DFT results

HSE gives Te at the Ga position in WZ GaAs (site fraction 1/18) (remark: doubtful: it includes the strain energy of another functional's geometry) a substitution energy of 3.67 eV.
GGA-PBEsol predicts that Li at the Ga position in GaTi$_2$C MAX phase (site fraction 1/8) has a substitution energy of 2.00 eV.
HSE gives Cl at the Te position (site 5 of 5) in Sn$_4$Ge$_2$STe$_5$ (P3m1) (site fraction 1/20) (remark: doubtful: it includes the strain energy of another functional's geometry) a substitution energy of 0.24 eV.
SevenNet-l3i5 (machine-learned potential) gives O substituting for P (site 1 of 3) in AlB4P3As2 (R3m) (1 in 12) a substitution energy of 0.04 eV.
r²SCAN predicts that H at the O position in Cu$_2$BaO$_2$ (I4$_1$/amd) (site fraction 1/12) has a substitution energy of 4.49 eV.
HSE predicts that Cl substituting for S in Zr2AgS4 (Fd-3m) (1 in 32) has a substitution energy of 0.30 eV.
r²SCAN gives Sc substituting for Nb (6-fold site) in Nb3B2 (P4/mbm) (1 in 18) a substitution energy of 1.12 eV.
r2SCAN+D3(BJ) gives C at the N position in Hf$_5$BN$_4$ (I4/m) (site fraction 1/12) a substitution energy of 1.42 eV.